{"formula": "YRuB2 (yttrium ruthenium boride)", "sg": "Pnma, orthorhombic", "case": "(100) face, Y termination above 2 B", "xc": "DFT (r2SCAN)", "perpendicular relaxation of the outermost yttrium atoms away from the slab's central plane [Å]": -0.05}
{"formula": "Y6GaTe5 (yttrium gallium telluride)", "sg": "C2/m, monoclinic", "case": "(010) face, Te termination above Te and 2 Y", "xc": "r2SCAN+rVV10", "perpendicular relaxation of the outermost tellurium atoms away from the slab's central plane [Å]": 0.06}
{"formula": "LaCr6S8 (lanthanum chromium sulfide)", "sg": "R-3, rhombohedral", "case": "(10-11) face, half a layer of La termination above S", "xc": "DFT (r2SCAN)", "perpendicular relaxation of the outermost lanthanum atoms away from the slab's central plane [Å]": -0.84}
{"formula": "In6SbO12", "sg": "R-3, rhombohedral", "case": "(0001) face, 3 O termination above 3 O and 3 In", "xc": "DFT (r2SCAN)", "perpendicular relaxation of the outermost oxygen atoms away from the slab's central plane [Å]": 0.00}
{"formula": "beta2-Na2ThF6", "case": "(10-11) face, half a layer of F termination above F and NaF", "xc": "DFT (r2SCAN)", "perpendicular relaxation of the outermost fluorine atoms away from the slab's central plane [Å]": -0.10}
{"formula": "silver dicyanamide", "sg": "Pnma, orthorhombic", "case": "(011) face, CN2 termination above AgC", "xc": "r2SCAN+rVV10", "perpendicular relaxation of the outermost nitrogen atoms away from the slab's central plane [Å]": -0.10, "perpendicular relaxation of the outermost carbon atoms away from the slab's central plane [Å]": -0.07}
{"formula": "NiSi2", "sg": "Cmce", "case": "(201) surface, ending in Si over Ni2Si2", "xc": "DFT (r2SCAN)", "perpendicular relaxation of the outermost silicon atoms away from the slab's central plane [Å]": -0.14}
{"formula": "La3InTe6", "sg": "Cmc21", "case": "(110) surface, ending in Te over La, Te, Te, La, Te, In and LaTe", "xc": "r2SCAN+rVV10", "perpendicular relaxation of the outermost tellurium atoms away from the slab's central plane [Å]": 0.08}